Formula  Symmetry  Case  Functional  Remark  Result
Bi4GeTe6S  #164  -  r2SCAN + SOC  The undoped crystal's own electrons and holes change the coefficient by 10 μV/K or more up to 10¹⁹ per cm³ at 300 K, up to 10²⁰ at 600 K and up to 10²⁰ at 900 K, and the second set's often at heavier doping and lower temperature too. Those values, of which some even have their sign reversed, hang on the gap, and on giving electrons and holes the same relaxation time. r2SCAN can close a real gap. HSE06 gives these bands a gap of 0.06 eV  intrinsic a-axis thermopower at 300 K -23 μV/K; intrinsic a-axis thermopower at 600 K -27 μV/K; intrinsic a-axis thermopower at 900 K -48 μV/K; undoped c-axis Seebeck coefficient at 300 K 39 μV/K; undoped c-axis Seebeck coefficient at 600 K 258 μV/K; undoped c-axis Seebeck coefficient at 900 K 187 μV/K
Zr3SiO8  I-42m  Cl on O's site, site 8i at 0.2 0.2 0.42, in the growth that favours it most  r2SCAN with HSE06 band edges  further charges may be stable  defect formation enthalpy with the Fermi energy at midgap 0.67 eV
Cu2HgGeSe2S2  #5  vacant selenium site  HSE06 hybrid DFT  -  (0/-) acceptor level above the valence band 0.66 eV; (0/-) acceptor level below the conduction band 0.10 eV
CuPtWO6  Pc  -  r2SCAN meta-GGA  -  1D u_rms(Cu) at 298 K 0.070 Å; 1D u_rms(Pt) at 298 K 0.053 Å; 1D u_rms(W) at 298 K 0.054 Å; 1D u_rms(O) at 298 K 0.078 Å
La2Sc2Ge2N  I4/mmm  -  r2SCAN meta-GGA  -  minimum Sc–N interatomic distance 2.19 Å; minimum La–N interatomic distance 2.71 Å; minimum Sc–Ge interatomic distance 2.96 Å
Li2Sc2Au2InAl  #115  -  r2SCAN meta-GGA  -  Au quadrupolar coupling constant C_Q (absolute value) 95.3 MHz; max. NQR freq. (Au) 54.4 MHz
VMn2Ru3  P4/mmm  -  r2SCAN + SOC  -  Mn orbital magnetic moment (spin quantization axis along c) 0.024 μ_B; orbital moment μ_L of Mn for spins parallel to the a axis 0.024 μ_B
Bi2OS2  #129  fluorine dopant on an oxygen site, in the growth that favours it most  r2SCAN+rVV10 with HSE06 band edges  further charges may be stable  formation energy at the VBM for charge state 0 0.25 eV
Sr2NiRuO6  #225  -  HSE06 hybrid DFT  -  calculated energy band gap 0.67 eV
CuNiS4  #15  -  r2SCAN + SOC  -  magnetic anisotropy constant K 0.050 MJ/m³; magnetic anisotropy energy (MAE) 0.017 meV per magnetic atom
LaIrGa6  #123  -  r2SCAN meta-GGA  -  Ir quadrupolar coupling constant C_Q (absolute value) 119 MHz; max. NQR freq. (Ir) 59.5 MHz
NiAuBi4  #15  197Au Mössbauer spectroscopy  r2SCAN+rVV10  -  Au Mössbauer ΔE_Q 1.22 mm/s; principal component of the electric field gradient at the gold site 11.3 ×10²¹ V/m²; (V_xx − V_yy)/V_zz at the Au site 0.39
Cu2O3  #43  -  HSE06 + SOC  -  conductivity-to-relaxation-time ratio (undoped, a direction, 900 K) 0.0025 ×10¹⁸ per Ω m s; intrinsic b-axis conductivity normalised by the relaxation time τ at 900 K 0.0013 ×10¹⁸ per Ω m s; relaxation-time-normalized electrical conductivity of the undoped crystal parallel to the c axis at 900 K 0.0022 ×10¹⁸ per Ω m s
YIrGa2  #63  -  r2SCAN meta-GGA  -  principal component of the electric field gradient at the iridium site 11.6 ×10²¹ V/m²; (V_xx − V_yy)/V_zz at the Ir site 0.68; Ir quadrupolar coupling constant C_Q (absolute value) 229 MHz; max. NQR freq. (Ir) 123 MHz
PdPtSb4  #14  -  r2SCAN meta-GGA  -  principal component of the electric field gradient at the platinum site -6.22 ×10²¹ V/m²; (V_xx − V_yy)/V_zz at the Pt site 0.28
TiCr2Ni9  #123  -  r2SCAN + SOC  -  magnetic anisotropy constant K -0.16 MJ/m³; magnetic anisotropy energy (MAE) -0.065 meV per magnetic atom